Task: estimate the ωB97M-V//r2SCAN+rVV10 result for the etch reaction HfF4(s) + 4 HNMe2(g) → Hf(NMe2)4(g) + 4 HF(g) of HfF₄ bulk phase [C2/c] (remark: only r2SCAN+rVV10 has a lab check's verdict).
Answer: energy change of the overall reaction per etched atom 7.49 eV

Task: estimate the RPBE//r2SCAN+rVV10 result for the reaction Y* + 3 HCl(g) + pyridine(g) → Y vacancy holding 3 H + YCl3(py)(g) (py = pyridine) at a top Y atom (originally bonded to 5 O) on bare bixbyite Y2O3(111) (1.94 nm² cell) (remark: not checked against measurements).
Answer: energy change of the overall reaction per etched atom -1.95 eV

Q: What does HSE06-D3(BJ)//r2SCAN+rVV10 give for the etch reaction CoCl2(s) + 2 CH3OH(g) → Co(OCH3)2(g) + 2 HCl(g) of CoCl₂ bulk phase [R-3m] (remark: only r2SCAN+rVV10 has a lab check's verdict)?
A: The energy change of the overall reaction per etched atom is 4.02 eV.

Task: estimate the HSE06-D3(BJ)//r2SCAN+rVV10 result for the reaction Hf* + 4 F* + H2(g) → Hf vacancy + HfHF3(g) + HF(g) at a top Hf atom (originally bonded to 5 F and 1 O) on amorphous HfO₂ (6.7 F nm⁻²) (1.19 nm² supercell) (remark: r2SCAN+rVV10 missed its lab check on which materials etch; one patch of a glass that a learned potential made; the surface is metastable, as it has a lower form).
Answer: energy change of the overall reaction per etched atom 5.94 eV

Q: What does RPBE//r2SCAN+rVV10 give for the reaction Al* + 3 F* + 3 Hhfac(g) → Al vacancy + Al(hfac)3(g) + 3 HF(g) at a top Al atom (originally bonded to 2 O and 2 F) on amorphous Al2O3 with 7.2 F per nm² (1.11 nm² cell) (remark: r2SCAN+rVV10 missed its lab check on which materials etch; one patch of a glass that a learned potential made; the surface is metastable, as it has a lower form)?
A: The energy change of the overall reaction per etched atom is 1.29 eV.

Q: What does r2SCAN+rVV10 give for the reaction Sn* + 4 F* + SiI4(g) → Sn vacancy + SnF3I(g) + SiFI3(g) at a top Sn atom (originally bonded to 6 F) on (001) surface of SnF₄ (1.65 nm² supercell) (remark: this method missed its lab check on which materials etch)?
A: The energy change of the overall reaction per etched atom is 3.24 eV.

Q: What does HSE06-D3(BJ)//r2SCAN+rVV10 give for the etch reaction AlF3(s) + 3 Hacac(g) → Al(acac)3(g) + 3 HF(g) of AlF₃ bulk phase [R-3c] (remark: only r2SCAN+rVV10 has a lab check's verdict)?
A: The energy change of the overall reaction per etched atom is 1.96 eV.

Q: What does ωB97M-V//r2SCAN+rVV10 give for the etch reaction HfF4(s) + 2 CH3COOH(g) → HfF2(CH3COO)2(g) + 2 HF(g) of HfF₄ bulk phase [C2/c] (remark: only r2SCAN+rVV10 has a lab check's verdict)?
A: The energy change of the overall reaction per etched atom is 2.78 eV.

Task: estimate the r2SCAN+rVV10 result for the reaction Y* + 3 F* + 2 HCl(g) → Y vacancy + YFCl2(g) + 2 HF(g) at a top Y atom (originally bonded to 8 F) on (010) surface of YF₃ (1.66 nm² supercell) (remark: this method missed its lab check on which materials etch).
Answer: energy change of the overall reaction per etched atom 6.61 eV

Task: estimate the RPBE//r2SCAN+rVV10 result for the reaction Mg* + 2 F* + HBr(g) → Mg vacancy + MgFBr(g) + HF(g) at a top Mg atom (originally bonded to 5 F) on (110) surface of MgF₂ (1.58 nm² supercell) (remark: r2SCAN+rVV10 missed its lab check on which materials etch).
Answer: energy change of the overall reaction per etched atom 4.10 eV

Task: estimate the r2SCAN+rVV10 result for the reaction Zn* + 2 HCl(g) + PEt3(g) → Zn vacancy holding 2 H + ZnCl2(PEt3)(g) at a top Zn atom (originally bonded to 3 O) on bare wurtzite ZnO(10-10) (1.34 nm² cell) (remark: not checked against measurements).
Answer: energy change of the overall reaction per etched atom -2.41 eV

Q: What does r2SCAN+rVV10 give for the reaction Mn* + 2 Cl* + 2 pyridine(g) → Mn vacancy + MnCl2(py)2(g) (py = pyridine) at a top Mn atom (originally bonded to 5 Cl) on (101̄4) surface of MnCl₂ (1.58 nm² supercell) (remark: not checked against measurements)?
A: The energy change of the overall reaction per etched atom is 0.45 eV.

Task: estimate the rev-vdW-DF2//r2SCAN+rVV10 result for the reaction Ga* + 3 F* + 2 SiBr4(g) → Ga vacancy + GaFBr2(g) + 2 SiFBr3(g) at a top Ga atom (originally bonded to 3 F and 2 O) on surface-fluorinated β-Ga₂O₃(010), 11.6 F nm⁻² (1.37 nm² supercell) (remark: r2SCAN+rVV10 missed its lab check on which materials etch; the surface is metastable, as it has a lower form).
Answer: energy change of the overall reaction per etched atom 1.96 eV

Q: What does HSE06-D3(BJ)//r2SCAN+rVV10 give for the reaction Zr* + 4 F* + Al(CH3)3(g) → Zr vacancy + ZrF3(CH3)(g) + AlF(CH3)2(g) at a top Zr atom (originally bonded to 6 F) on β-ZrF₄(1̄11) surface (1.80 nm² supercell) (remark: r2SCAN+rVV10 missed its lab check on which materials etch)?
A: The energy change of the overall reaction per etched atom is 2.64 eV.

Task: estimate the r2SCAN+rVV10 result for the reaction Ga* + 3 F* + HCl(g) → Ga vacancy + GaF2Cl(g) + HF(g) at a top Ga atom (originally bonded to 5 F) on amorphous form of GaF₃ (1.39 nm² supercell) (remark: this method missed its lab check on which materials etch; one site of one small amorphous model).
Answer: energy change of the overall reaction per etched atom 2.69 eV

Q: What does ωB97M-V//r2SCAN+rVV10 give for the etch reaction NiCl2(s) + 2 CNCH3(g) → NiCl2(CNCH3)2(g) of NiCl₂ bulk phase [R-3m] (remark: only r2SCAN+rVV10 has a lab check's verdict; another spin state is close in energy)?
A: The energy change of the overall reaction per etched atom is 0.49 eV.

Task: estimate the ωB97M-V//r2SCAN+rVV10 result for the reaction La* + 3 F* + PMe3(g) → La vacancy + LaF3(PMe3)(g) at a top La atom (originally bonded to 9 F) on (0001) surface of LaF₃ (1.33 nm² supercell) (remark: not checked against measurements).
Answer: energy change of the overall reaction per etched atom 5.63 eV

Task: estimate the ωB97M-V//r2SCAN+rVV10 result for the reaction Sc* + 3 F* + 3 CH4(g) → Sc vacancy + Sc(CH3)3(g) + 3 HF(g) at a top Sc atom (originally bonded to 5 F) on ScF₃(100), fivefold site (1.62 nm² supercell) (remark: r2SCAN+rVV10 missed its lab check on which materials etch; the vacancy's form may be peculiar to r2SCAN+rVV10).
Answer: energy change of the overall reaction per etched atom 13.38 eV

Task: estimate the HSE06-D3(BJ)//r2SCAN+rVV10 result for the etch reaction 1/2 In2O3(s) + 3 HCl(g) + TMEDA(g) → InCl3(TMEDA)(g) + 1.5 H2O(g) (TMEDA = tetramethylethylenediamine) of In₂O₃ bulk phase [Ia-3] (remark: only r2SCAN+rVV10 has a lab check's verdict; the last uptake includes an O atom's return to its site).
Answer: energy change of the overall reaction per etched atom -2.17 eV

Q: What does HSE06-D3(BJ)//r2SCAN+rVV10 give for the reaction La* + 3 Cl* + NH3(g) → La vacancy + LaCl3(NH3)(g) at a top La atom (originally bonded to 8 Cl) on LaCl3(10-10) (1.96 nm² cell) (remark: not checked against measurements)?
A: The energy change of the overall reaction per etched atom is 3.83 eV.

Q: What does HSE06-D3(BJ)//r2SCAN+rVV10 give for the reaction Hf* + 4 F* + 3 HBr(g) → Hf vacancy + HfFBr3(g) + 3 HF(g) at a top Hf atom (originally bonded to 6 F) on amorphous HfOF2 (1.39 nm² cell) (remark: r2SCAN+rVV10 missed its lab check on which materials etch; one site of one small amorphous model)?
A: The energy change of the overall reaction per etched atom is 2.86 eV.

Q: What does HSE06-D3(BJ)//r2SCAN+rVV10 give for the reaction Sr* + 2 F* + CH4(g) → Sr vacancy + SrF(CH3)(g) + HF(g) at a top Sr atom (originally bonded to 7 F) on SrF2(111) (1.29 nm² cell) (remark: r2SCAN+rVV10 missed its lab check on which materials etch)?
A: The energy change of the overall reaction per etched atom is 9.32 eV.

Task: estimate the rev-vdW-DF2//r2SCAN+rVV10 result for the etch reaction Co(s) + Hacac(g) → Co(acac)(g) + 0.5 H2(g) of bulk Co [P63/mmc] (remark: only r2SCAN+rVV10 has a lab check's verdict; its electronic state is in doubt).
Answer: energy change of the overall reaction per etched atom 3.15 eV